* YPtGe (Imm2): r2SCAN occupation n_4d per Y atom 2.0, band center ε_4d − EF of occupied Y states -2.94 eV, occupation n_5d per Pt atom 9.0, band center ε_5d − EF of occupied Pt states -3.75 eV, occupation n_4s per Ge atom 1.4, band center ε_4s − EF of occupied Ge states -9.20 eV
* Sc2NiSi2 (P4/mbm): r2SCAN occupation n_3d per Sc atom 2.0, band center ε_3d − EF of occupied Sc states -1.88 eV, occupation n_3d per Ni atom 8.8, band center ε_3d − EF of occupied Ni states -2.22 eV, occupation n_3p per Si atom 3.1, band center ε_3p − EF of occupied Si states -3.29 eV
* Sc4IrSb (P21/m): r2SCAN occupation n_3d per Sc atom 1.9, band center ε_3d − EF of occupied Sc states -1.96 eV, occupation n_5d per Ir atom 8.1, band center ε_5d − EF of occupied Ir states -3.16 eV, occupation n_5s per Sb atom 1.6, band center ε_5s − EF of occupied Sb states -10.25 eV
* TlGaUCl6 (P-31c): r²SCAN+U occupation n_6d per U atom 2.1, occupation n_5f per U atom 2.7, centroid of the occupied U 5f PDOS (E_VBM = 0) -1.13 eV, occupation n_3p per Cl atom 5.3, centroid of the occupied Cl 3p PDOS (E_VBM = 0) -2.85 eV
* TaNb2Te6 (C2/m): r²SCAN+rVV10 occupation n_5p per Te atom 4.1, band center ε_5p − EF of occupied Te states -3.09 eV
* Y6C3Cl5 (C2/m): r2SCAN occupation n_4d per Y atom 1.8, band center ε_4d − EF of occupied Y states -3.38 eV, occupation n_2p per C atom 3.4, band center ε_2p − EF of occupied C states -2.05 eV, occupation n_3p per Cl atom 5.4, band center ε_3p − EF of occupied Cl states -5.93 eV
* Mg5AuIn4 (P4/mmm): r2SCAN occupation n_5d per Au atom 9.8, band center ε_5d − EF of occupied Au states -5.19 eV, occupation n_5s per In atom 1.4, band center ε_5s − EF of occupied In states -5.42 eV, occupation n_5p per In atom 2.8, band center ε_5p − EF of occupied In states -3.01 eV
* ZrCoRu2B (P4/mmm): r2SCAN occupation n_2p per B atom 2.6, band center ε_2p − EF of occupied B states -4.49 eV
* K2CdNp3O12 (P-1): r²SCAN+U occupation n_5f per Np atom 3.5, centroid of the occupied Np 5f PDOS (E_VBM = 0) -1.89 eV, occupation n_2p per O atom 4.5, centroid of the occupied O 2p PDOS (E_VBM = 0) -2.32 eV
* CsCrBr3 (C2/c): r²SCAN+U+rVV10 occupation n_5p per Cs atom 6.0, centroid of the occupied Cs 5p PDOS (E_VBM = 0) -8.26 eV, occupation n_3d per Cr atom 4.7, centroid of the occupied Cr 3d PDOS (E_VBM = 0) -2.06 eV, occupation n_4p per Br atom 5.6, centroid of the occupied Br 4p PDOS (E_VBM = 0) -3.14 eV
* Na3NpV2Se6 (C2/m): r2SCAN occupation n_6d per Np atom 2.3, occupation n_5f per Np atom 4.0, band center ε_5f − EF of occupied Np states -1.07 eV, occupation n_3d per V atom 3.6, band center ε_3d − EF of occupied V states -1.34 eV, occupation n_4p per Se atom 4.8
* La3Al2Sn3 (Cmcm): r2SCAN occupation n_5d per La atom 2.2, band center ε_5d − EF of occupied La states -1.82 eV, occupation n_4f per La atom 0.1, band center ε_4f − EF of occupied La states -1.44 eV, occupation n_3p per Al atom 2.0, band center ε_3p − EF of occupied Al states -3.19 eV
* C16H14ClNO4 (P-1): r²SCAN+rVV10 occupation n_2p per N atom 3.6, centroid of the occupied N 2p PDOS (E_VBM = 0) -5.53 eV, occupation n_3p per Cl atom 5.0, centroid of the occupied Cl 3p PDOS (E_VBM = 0) -3.05 eV
* NiPd (R-3m): r2SCAN occupation n_3d per Ni atom 8.7, band center ε_3d − EF of occupied Ni states -2.22 eV, occupation n_4d per Pd atom 9.3, band center ε_4d − EF of occupied Pd states -3.21 eV
* Cu2InGa2 (P63/mmc): r2SCAN occupation n_3d per Cu atom 9.7, band center ε_3d − EF of occupied Cu states -3.55 eV, occupation n_5s per In atom 1.3, band center ε_5s − EF of occupied In states -5.29 eV, occupation n_5p per In atom 2.1, band center ε_5p − EF of occupied In states -3.35 eV
* La6IrTe5 (C2/m): r²SCAN+rVV10 occupation n_5s per Te atom 1.6, band center ε_5s − EF of occupied Te states -11.95 eV, occupation n_5p per Te atom 4.4, band center ε_5p − EF of occupied Te states -3.66 eV
* Mn7SnN2 (P4/mmm): r2SCAN occupation n_3d per Mn atom 5.6, band center ε_3d − EF of occupied Mn states -3.28 eV, occupation n_5s per Sn atom 1.6, band center ε_5s − EF of occupied Sn states -8.37 eV, occupation n_5p per Sn atom 3.5, band center ε_5p − EF of occupied Sn states -3.54 eV
* Sr2CoPdN (P4/mmm): r2SCAN occupation n_3d per Co atom 7.7, band center ε_3d − EF of occupied Co states -2.25 eV, occupation n_4d per Pd atom 9.7, band center ε_4d − EF of occupied Pd states -2.28 eV, occupation n_2p per N atom 4.5, band center ε_2p − EF of occupied N states -3.97 eV
* C17H15ClCuN2O2 (P-1): r²SCAN+rVV10 occupation n_2p per N atom 3.3, centroid of the occupied N 2p PDOS (E_VBM = 0) -5.34 eV, occupation n_1s per H atom 0.6, centroid of the occupied H 1s PDOS (E_VBM = 0) -6.05 eV, occupation n_3d per Cu atom 9.2, centroid of the occupied Cu 3d PDOS (E_VBM = 0) -2.42 eV
* NiAl (R-3): r2SCAN occupation n_3d per Ni atom 8.9, band center ε_3d − EF of occupied Ni states -2.50 eV, occupation n_3p per Al atom 2.4, band center ε_3p − EF of occupied Al states -4.61 eV
* La2Ir3Pd2B4 (Fmmm): r2SCAN occupation n_5d per La atom 2.1, band center ε_5d − EF of occupied La states -3.28 eV, occupation n_4f per La atom 0.2, band center ε_4f − EF of occupied La states -2.58 eV, occupation n_5d per Ir atom 7.8, band center ε_5d − EF of occupied Ir states -4.08 eV
* Rb2AuCl (Cmcm): r²SCAN+rVV10 occupation n_4p per Rb atom 6.0, centroid of the occupied Rb 4p PDOS (E_VBM = 0) -11.75 eV, occupation n_5d per Au atom 9.9, centroid of the occupied Au 5d PDOS (E_VBM = 0) -3.05 eV, occupation n_3p per Cl atom 5.8, centroid of the occupied Cl 3p PDOS (E_VBM = 0) -3.94 eV
* Sc2NbRu5Si2 (P4/mbm): r2SCAN occupation n_3d per Sc atom 1.7, band center ε_3d − EF of occupied Sc states -1.98 eV, occupation n_4d per Nb atom 4.0, band center ε_4d − EF of occupied Nb states -2.76 eV, occupation n_4d per Ru atom 7.5, band center ε_4d − EF of occupied Ru states -2.46 eV
* MgSb2S4 (C2/m): r²SCAN+rVV10 occupation n_5s per Sb atom 1.9, centroid of the occupied Sb 5s PDOS (E_VBM = 0) -8.16 eV, occupation n_5p per Sb atom 2.4, occupation n_3p per S atom 4.8, centroid of the occupied S 3p PDOS (E_VBM = 0) -2.62 eV
* Na5Nb2F13 (C2/m): r2SCAN occupation n_4d per Nb atom 2.5, centroid of the occupied Nb 4d PDOS (E_VBM = 0) -5.70 eV, occupation n_2p per F atom 5.6, centroid of the occupied F 2p PDOS (E_VBM = 0) -6.46 eV
* Sc3Ni2Zn9 (Immm): r2SCAN occupation n_3d per Sc atom 2.2, band center ε_3d − EF of occupied Sc states -1.78 eV, occupation n_3d per Ni atom 9.0, band center ε_3d − EF of occupied Ni states -1.86 eV, occupation n_3d per Zn atom 10, band center ε_3d − EF of occupied Zn states -7.45 eV
* ordered MgHf0.5Ti0.5Rh2 (P4/mmm): r2SCAN occupation n_5d per Hf atom 3.0, band center ε_5d − EF of occupied Hf states -3.23 eV, occupation n_3d per Ti atom 2.7, band center ε_3d − EF of occupied Ti states -2.71 eV, occupation n_4d per Rh atom 8.5, band center ε_4d − EF of occupied Rh states -3.06 eV
* Sc3Ir2PdAl3 (P-62m): r2SCAN occupation n_3p per Al atom 2.3, band center ε_3p − EF of occupied Al states -3.27 eV
* YRh4Ga2Al (R-3m): r2SCAN occupation n_4p per Ga atom 2.1, band center ε_4p − EF of occupied Ga states -3.84 eV, occupation n_3p per Al atom 2.0, band center ε_3p − EF of occupied Al states -4.42 eV
* Mg3Ag2Sn (P4/mmm): r2SCAN occupation n_4d per Ag atom 9.9, band center ε_4d − EF of occupied Ag states -5.44 eV, occupation n_5s per Sn atom 1.8, band center ε_5s − EF of occupied Sn states -7.21 eV, occupation n_5p per Sn atom 3.4, band center ε_5p − EF of occupied Sn states -3.09 eV
* HfCo2Pd (P4/mmm): r2SCAN occupation n_5d per Hf atom 3.1, band center ε_5d − EF of occupied Hf states -3.14 eV, occupation n_3d per Co atom 7.8, band center ε_3d − EF of occupied Co states -2.10 eV, occupation n_4d per Pd atom 9.2, band center ε_4d − EF of occupied Pd states -4.17 eV
* ordered AuIn1.5Al0.5 (P-4m2): r2SCAN occupation n_5d per Au atom 9.5, band center ε_5d − EF of occupied Au states -5.63 eV, occupation n_5s per In atom 1.2, band center ε_5s − EF of occupied In states -5.87 eV, occupation n_5p per In atom 2.1, band center ε_5p − EF of occupied In states -3.68 eV